Calculated properties

Q: What does PBE give for monoclinic NbTaLi2O6 (C2/m, monoclinic) (remark: doubtful)?
A: The conduction-band effective mass is 3.94 mₑ.

Task: estimate the GLLB-SC result for AlInGa2O6 (P-3m1) (-1% biaxial strain in the (0001) plane).
Answer: conduction-band effective mass 0.33 mₑ

Task: estimate the LDA result for Sn3SiO8 (R-3).
Answer: conduction-band effective mass 0.18 mₑ

Q: What does rev-vdW-DF2 give for orthorhombic AlGa3B2N6 (Amm2, orthorhombic) (at 2 GPa)?
A: The conduction-band effective mass is 0.33 mₑ.

Task: estimate the SCAN result for monoclinic Sc2YN3 (P21/m, monoclinic) (remark: doubtful).
Answer: conduction-band effective mass 0.23 mₑ

Q: What does PBEsol give for rhombohedral Mg4CdS5 (R3m, rhombohedral)?
A: The conduction-band effective mass is 0.24 mₑ.

Q: What does GFN1-xTB (tight binding) give for monoclinic MoWSe4 (C2/m, monoclinic) (remark: doubtful)?
A: The conduction-band effective mass is 0.84 mₑ.

Q: What does revPBE give for alpha-AlNaO2 (R-3m, rhombohedral)?
A: The conduction-band effective mass is 0.39 mₑ.

Task: estimate the PBE+D4 result for alpha-NaS (-3% uniaxial strain along [1-100], other dimensions held).
Answer: conduction-band effective mass 0.38 mₑ

Q: What does SCAN give for orthorhombic GaScYN3 (Imm2, orthorhombic)?
A: The conduction-band effective mass is 0.39 mₑ.

Task: estimate the r²SCAN+D3(BJ) result for monoclinic TiBr4 (C2/c, monoclinic) (+2.4% biaxial strain in the (001) plane).
Answer: conduction-band effective mass 4.20 mₑ

Task: estimate the PBE result for orthorhombic Al2InP2As (Imm2, orthorhombic).
Answer: conduction-band effective mass 0.34 mₑ

Task: estimate the PBEsol result for orthorhombic Al5InP2As4 (Pmm2, orthorhombic) (+1.2% biaxial strain in the (010) plane).
Answer: conduction-band effective mass 0.31 mₑ

Task: estimate the r2SCAN result for CuBiF4 (R-3m).
Answer: conduction-band effective mass 0.90 mₑ

Q: What does r2SCAN give for InAlO3 (R3c)?
A: The conduction-band effective mass is 0.31 mₑ.

Q: What does PBEsol give for rhombohedral SnCs2Br3I3 (R3m, rhombohedral) (-2% biaxial strain in the (11-20) plane)?
A: The conduction-band effective mass is 0.19 mₑ.

Q: What does GFN1-xTB (tight binding) give for hexagonal WSeS (P-6m2, hexagonal) (-2.25% uniaxial strain along [11-20]) (remark: doubtful)?
A: The conduction-band effective mass is 0.77 mₑ.

Q: What does mBJ give for orthorhombic LiK2Sb (Cmcm, orthorhombic)?
A: The conduction-band effective mass is 0.27 mₑ.

Task: estimate the PBE result for orthorhombic MoWSe2Te2 (Imm2, orthorhombic) (+2% uniaxial strain along [001]).
Answer: conduction-band effective mass 0.55 mₑ

Task: estimate the LDA result for orthorhombic Zn3SeTe2 (Imm2, orthorhombic).
Answer: conduction-band effective mass 0.06 mₑ

Q: What does PBE give for tetragonal Hg2CdMg2Te5 (I-4m2, tetragonal) (+1.5% biaxial strain in the (110) plane)?
A: The conduction-band effective mass is 0.07 mₑ.

Task: estimate the LDA result for tetragonal InBN2 (I-42d, tetragonal).
Answer: conduction-band effective mass 0.37 mₑ

When unstrained TiO2 (anatase, I41/amd) is measured, the electron mass is 1 m_e (smallest effective mass, slightly oxygen-deficient).
Q: What does LAK give for TiO2 (C2/m) (on the lattice of ZrO2) (remark: doubtful: a control may not isolate what it is meant to, or may not be quite as described)?
A: The conduction-band effective mass is 8.61 mₑ.

Task: estimate the PBE result for trigonal AgK2F3 (P-3m1, trigonal).
Answer: conduction-band effective mass 0.69 mₑ